{"formula": "amorphous Si3N4 film surface with NH2 and NH site densities of 4.3 and 4.3 nm⁻², respectively", "case": "reaction N-H* + Ru(chd)(CO)3 → N-Ru(CO)3(chd·H)* (Ru(chd)(CO)3 = tricarbonyl(1,3-cyclohexadiene)ruthenium), in-plane cell area 1.16 nm²", "xc": "r²SCAN+rVV10", "remark": "its edge-sharing tetrahedra may be unusually reactive; one patch of a glass that a learned potential made; the slab has a lower form", "H–C bond length of the newly formed bond in the product [Å]": 1.19, "Ru–N bond length of the newly formed bond in the product [Å]": 2.09}